Simulation summary

[r2SCAN meta-GGA] rubidium antimonide RbSb in P2_12_12_1, orthorhombic, (001) facet, slab thickness = 6.4 Å: specific surface energy = 0.2 J m⁻²
[GGA-PBEsol] intermetallic In2Au2Sn in P2_1/m, monoclinic, (010) facet, slab thickness = 4.7 Å: specific surface energy = 0.7 J m⁻²
[PET-MAD-S 1.6 (machine-learned potential)] Hf4GePN2 in P-6m2, hexagonal, (11-20) facet, slab thickness = 4.9 Å: specific surface energy = 2.0 J m⁻²
[BEEF-vdW] CaNiAsN in P4/nmm, (100) surface, 3.7 Å film (remark: doubtful: it includes the strain energy of another functional's geometry): specific surface energy = 1.0 J m⁻²